We ran r²SCAN on a Ga atom (bonded to 5 O; 3.70 Å from the defect) at an O vacancy holding two H (charge +2; as one H on metal and a hydroxyl; the missing O was bonded to 3 Ga; nearest metals Ga at 1.8 Å, Ga at 1.9 Å, Ga at 2.3 Å, Ga at 3.0 Å and Ga at 3.7 Å) in am-Ga$_2$O$_3$ (remark: not checked against measurements; a learned potential made the glass; without the cell's charged background, about 0.2 eV higher per unit of positive charge; with the core hole its sign may differ) and found that its initial-state Ga 1s core-level binding energy shift relative to the Ga average in the defect-free film is -0.05 eV and its Ga 1s BE shift (initial state only, same atom, defective minus pristine) is 0.06 eV. We ran r²SCAN on a Ga atom (bonded to 4 O; to 5 O without the defect; 2.19 Å from the defect) at an O vacancy (charge +2; the missing O was bonded to 3 Ga; nearest metals Ga at 2.0 Å, Ga at 2.2 Å, Ga at 2.2 Å, Ga at 3.1 Å and Ga at 3.6 Å) in amorphous Ga-Zn oxide (Ga:Zn = 5:1) (remark: not checked against measurements; a learned potential made the glass; without the cell's charged background, about 0.2 eV higher per unit of positive charge; with the core hole its sign may differ) and found that its initial-state Ga 1s core-level binding energy shift relative to the Ga average in the defect-free film is 0.64 eV and its Ga 1s BE shift (initial state only, same atom, defective minus pristine) is 0.68 eV. When a Ga atom (bonded to 4 O; 3.96 Å from the defect) at interstitial H (charge -1; as a hydroxyl; nearest metals Ga at 2.4 Å, In at 2.7 Å, Ga at 3.0 Å, Ga at 3.3 Å and Ga at 3.4 Å) in In-Ga-Zn oxide (amorphous, 1:4:1 metal atomic ratio) is calculated with r²SCAN (remark: not checked against measurements; a learned potential made the glass; metals trap two of the electrons, and in HSE06 such forms are almost never as stable as charge +1; includes a lasting rearrangement of the glass; without the cell's charged background, about 0.2 eV higher per unit of positive charge; with the core hole its sign may differ), the initial-state Ga 1s core-level binding energy shift relative to the Ga average in the defect-free film is -0.23 eV and the Ga 1s BE shift (initial state only, same atom, defective minus pristine) is 0.00 eV. When a Ga atom (bonded to 5 O; 3.25 Å from the defect) at interstitial H (charge -1; as H on metal; nearest metals Ga at 1.6 Å, In at 2.3 Å, Ga at 3.0 Å, In at 3.1 Å and Ga at 3.2 Å) in amorphous In-Ga mixed oxide with a molar In-to-Ga ratio of 1:5 is calculated with r²SCAN (remark: not checked against measurements; a learned potential made the glass; usually not the lowest form at this charge; without the cell's charged background, about 0.2 eV higher per unit of positive charge; with the core hole its sign may differ), the initial-state Ga 1s core-level binding energy shift relative to the Ga average in the defect-free film is -0.18 eV and the Ga 1s BE shift (initial state only, same atom, defective minus pristine) is -0.05 eV. We ran r²SCAN on a Ga atom (bonded to 4 O; 3.58 Å from the defect) at an O vacancy (charge +2; the missing O was bonded to 2 In, 1 Ga and 1 Zn; nearest metals In at 2.3 Å, In at 2.3 Å, Ga at 2.3 Å, Zn at 2.4 Å and Ga at 3.6 Å) in In-Ga-Zn oxide (amorphous, 3:2:1 metal atomic ratio) (remark: not checked against measurements; a learned potential made the glass; includes a lasting rearrangement of the glass; without the cell's charged background, about 0.2 eV higher per unit of positive charge; with the core hole its sign may differ) and found that its initial-state Ga 1s core-level binding energy shift relative to the Ga average in the defect-free film is 0.31 eV and its Ga 1s BE shift (initial state only, same atom, defective minus pristine) is 0.19 eV. We ran r²SCAN on a Ga atom (bonded to 4 O and 1 H; to 4 O without the defect; 1.87 Å from the defect) at interstitial H (charge -1; as H on metal; nearest metals Zn at 1.6 Å, Ga at 1.9 Å, Ga at 2.9 Å, Ga at 2.9 Å and Ga at 3.0 Å) in amorphous Ga-Zn oxide (Ga:Zn = 2:1) (remark: not checked against measurements; a learned potential made the glass; usually not the lowest form at this charge; without the cell's charged background, about 0.2 eV higher per unit of positive charge; with the core hole its sign may differ) and found that its initial-state Ga 1s core-level binding energy shift relative to the Ga average in the defect-free film is -0.37 eV and its Ga 1s BE shift (initial state only, same atom, defective minus pristine) is -0.22 eV.